Within r2SCAN+D3(BJ), the point defect $\mathrm{Pt_{Ta}}$ in 2Ha-TaSe$_2$ (1/8 substitution) (remark: doubtful: the cells may differ in a second way, such as a distortion that only some of them made, so their differences needn't come from the stated change) is found to have a substitution energy of 1.92 eV.